ordered MoS<sub>1.25</sub>Se<sub>0.5</sub>Te<sub>0.25</sub> in Pm, No. 6 by rVV10 (remark: doubtful) -> effective mass of electrons 0.71 m_0